vdW-DF3-opt1 gives the (100) face of BaRh2GeP (space group I4mm) (6.0-Å-thick slab) a calculated energy band gap of 0.0 eV.
HSEsol gives NaCuZnSnS4 (space group I-4) an electron band mass of 0.22 mₑ.
TASK predicts that HfSnO4 (space group Pmmm) has a calculated maximum gap around the Fermi energy of 3.602 eV and a calculated energy gap between occupied and unoccupied states of 3.602 eV.
DFT (PBEsol) predicts that the (101) surface of Rh4PdGa5 (space group P4/mmm) (11.6 Å film) has a DOS near EF (about ±0.2 eV) of 0.479 states/eV per atom.
GAM predicts that the (100) face of Sr4PbS5 (space group I4/mmm) (4.2-Å-thick slab) has an electron affinity of 2.3 eV.
HSE12s gives lithium on the platinum site (LiPt) (next to 11 Pt and 1 Ti) in TiPt8 (space group I4/mmm) (dopant: Li, 4.17%) a DOS near EF (about ±0.4 eV) of 0.551 states/eV per atom.
HSE06 hybrid DFT gives the (110) face of rutile VO2 (space group P42/mnm) (6.4-Å-thick slab) an ionization potential (IP) of 7.1 eV.
HSE06 hybrid DFT predicts that tin on the indium site (SnIn) in SrInB2O6 (space group R-3) (1 of 4 replaced) has a DOS near EF (about ±0.4 eV) of 0.352 states/eV per atom.
DFT (PBEsol) gives Hf substituting for Zr in ZrAgCu (space group P-6m2) (1 in 12) a DOS near EF (about ±0.4 eV) of 0.636 states/eV per atom.
RS-DDH gives nitrogen on the oxygen site (NO) (site 15 of 15) in Al10Ge2O19 (space group Cmc21) (1 of 38 replaced) a calculated maximum gap around the Fermi energy of 5.256 eV, a calculated energy gap between occupied and unoccupied states of 5.256 eV, a net magnetic moment of the simulation cell (spin only) of 1 μB and a highest spin magnetic moment among all atomic sites of 0.644 μB.
SevenNet-0 (machine-learned potential) gives the (001) face of barite-type TlO4Cl (11.2-Å-thick slab) a surface energy γ of 0.1 J/m2.
r2SCAN meta-GGA gives the (100) face of UNi2P2 (space group I4/mmm) (7.4-Å-thick slab) (remark: doubtful: the cell isn't fully relaxed) a work function φ of 3.7 eV.